Calculated properties

Calculations on Cs2LiInCl6 in P-3m1 (+1.5% uniaxial strain along [1-100], other dimensions held) with HSE yield a calculated energy band gap of 5.09 eV. With MACE-MPA-0 (machine-learned potential), we obtain for Hf2CGe in R3m a second-order elastic constant C44 of 85.13 GPa, a νH of 0.289, a vL (polycrystal) of 4.776 km/s, a transverse sound velocity vt of the polycrystalline aggregate of 2.603 km/s and a θD^el of 343.1 K. With r²SCAN, we obtain for brownmillerite Sr2In2O5 in Ima2 (+1% uniaxial strain along [001]) a total (electronic + ionic) dielectric constant of 13.0. With TASK, we obtain for ordered CdGe0.5Si0.5As2 in I-4 an electron effective mass of 0.08 m_e. With MACE-MPA-0 (machine-learned potential), we obtain for YNiCu in P-6m2 an isotropic shear modulus μ (Hill approximation) of 27.04 GPa, a Young's modulus E in the Hill approximation of 73.19 GPa, a second-order elastic constant C11 of 131.8 GPa, a second-order elastic constant C12 of 90.93 GPa, a second-order elastic constant C13 of 58.47 GPa and a second-order elastic constant C33 of 95.83 GPa. Calculations on La2Ni2GeP in P-6m2 with LAK yield a formation energy from the elements of -0.94 eV atom⁻¹. Calculations on Y2Ni2In in Immm with GGA-PBEsol yield a formation energy from the elements of -0.50 eV atom⁻¹. Calculations on CdCN2 in I-42d (on the lattice of ZnCN2) with r²SCAN yield a lowest Γ-point phonon frequency excluding acoustic modes (imaginary reported as negative) of -87.28 cm^-1, an isotropically averaged refractive index n(λ → ∞) of 2.001 and an extraordinary minus ordinary refractive index of 0.346. Calculations on Nb2Co in I4/mmm with N12 yield an atomic volume of 15.2 Å³/atom. Calculations on Zr3MoW2Si3 in Amm2 with GGA-PBEsol (remark: doubtful) yield a bulk resistivity at room temperature of 124.7 micro-ohm cm. Calculations on ordered In0.5Al0.5As0.25P0.75 in P3m1 with rev-vdW-DF2 yield an atomic volume of 23.8 Å³/atom. With r2SCAN+rVV10, we obtain for Zn3Al2O6 in R3m an atomic volume of 10.4 Å³/atom. Calculations on PbTi2O5 in Pmmn with r²SCAN yield a lowest Γ-point phonon frequency excluding acoustic modes (imaginary reported as negative) of 33.25 cm^-1, a mean clamped-ion dielectric constant of 4.836 and an isotropically averaged refractive index n(λ → ∞) of 2.199. As measured, SnSe2 (phase not stated) at ambient pressure has a band gap of 1.0 eV (single crystal, indirect, forbidden transitions, optical absorption). With HSE, we obtain for SnSe2 in R-3m (at 3 GPa) a calculated energy band gap of 0.56 eV. With MS-PBEl, we obtain for ZrCoNiSi2 in I-4m2 a net magnetization of 0.25 Bohr magnetons per atom. Calculations on SrFeF6 in R-3 with GGA-PBEsol (remark: doubtful: it relaxed to a cell whose proportions differ from the given one's by over 8%) yield a lowest Γ-point phonon frequency excluding acoustic modes (imaginary reported as negative) of -125.8 cm^-1.